ZrTiO4 (I-4m2), [110] axis strained by +1%, remaining dimensions unchanged by SevenNet-l3i5 (machine-learned potential) => lowest ω_opt(Γ) (< 0 if imaginary) -183.6 cm^-1
Si2GeSn (P-4m2), under biaxial strain of +1.5% in the (001) plane by GGA-PBE => out-of-plane strain normal to (001) -1.159 %
TaCu (P4/mmm) by GGA-PBE => D_calc 13.40 g/cm^3, mean nearest-neighbor separation 2.771 Å, a-axis length 2.789 Å, c lattice constant 3.894 Å, average of the 14 shortest interatomic distances from the Cu site 2.937 Å
3R-AgAlO2 by GGA-PBE => bulk modulus K 154 GPa
Ta5MoC6 (Cmmm) by WC => cell volume per atom 10.9 Å3/atom
InGaZnO4 (R3m), under biaxial strain of +1.5% in the (0001) plane by GGA-PBE => a-axis length 3.406 Å, c lattice constant 25.74 Å, D_calc 6.046 g/cm^3, mean nearest-neighbor separation 2.014 Å, minimum first-shell coordination distance d_min of O 1.962 Å, maximum distance from O to its first-shell neighbors 2.235 Å; vs observed: InGaZnO4 (R-3m): density = 6.1 g/cm³ (single crystal, epitaxial film, X-ray reflectivity)
diamond cubic Pb by GGA-PBEsol => density of electronic states g(E) within roughly 0.2 eV on either side of the Fermi level 0.277 states/eV per atom, average band velocity magnitude at E_F 8.233 10⁵ m/s, arithmetic mean of the Voigt and Reuss shear moduli 8.87 GPa, isotropic Young's modulus in the Voigt–Reuss–Hill (VRH) scheme 24.29 GPa, stiffness matrix element C11 37.19 GPa, stiffness matrix element C12 27.61 GPa; vs observed: Pb (Fm-3m): Young's modulus = 16 GPa; Pb (fcc, Fm-3m): shear modulus = 5.59 GPa
Co2PdNiGe4 (Pm), under biaxial strain of +0.75% in the (001) plane by GGA-PBEsol => density of electronic states g(E) within roughly 0.2 eV on either side of the Fermi level 0.430 states/eV per atom, strain energy 1.073 meV/atom, mean in-plane stress σ_∥ (positive = tensile) 1.722 GPa
CO2 (Fm-3m) by GGA-PBEsol => enthalpy of formation 2.11 eV/atom
La2Y3LuO9 (Cm), under biaxial strain of -3% in the (100) plane by GGA-PBE => maximum distance from La to its first-shell neighbors 2.993 Å, out-of-plane strain normal to (100) 3.423 %
HfZr3O8 (R-3m) by GGA-PBE => cell volume per atom 11.1 Å3/atom
SiGe (P3m1), external pressure of 4 GPa by DFT-LDA (remark: doubtful: the k-points may have missed a band edge, or a crossing of bands) => calculated electronic band gap 0.21 eV; vs observed: Si0.5Ge0.5 (alloy, amorphous): optical gap = 1.45 eV (film, hydrogenated a-Si,Ge:H, about 50 at.% Ge, glow discharge, Tauc plot)